Crystal & Symmetry & Case & Functional & Result \\
\hline
indium gallium aluminum oxide (In$_{2}$GaAlO$_{6}$) & P$\bar{6}$m2 & [0001] axis strained uniaxially by +2.25% & DFT (PBEsol) & lattice constant a 3.272 Å; lattice constant c 12.25 Å; density 6.173 g/cm³; mean distance to the nearest neighbour 1.976 Å; shortest distance from Al to its first shell of neighbours 1.889 Å; longest distance from Al to its first shell of neighbours 1.905 Å \\
scandium yttrium indium oxide (Sc$_{2}$YInO$_{6}$) & R3 & (0001) in-plane biaxial strain of +1.5% & DFT (PBEsol) & hole mass (harmonic mean over directions) 1.511 m_e \\